Compound; Functional; Highest Γ-point phonon frequency without LO–TO splitting (HSE06) [cm⁻¹]; IR intensity of the strongest mode (HSE06) [km/mol per formula unit]; HSE06 total integrated infrared absorption intensity per unit volume [km/mol per Å³]; HSE06 intensity of the strongest IR band as a share of the total IR intensity [%]
pyroxene NaMnGe₂O₆; HSE; 926; 1386; 60.14; 20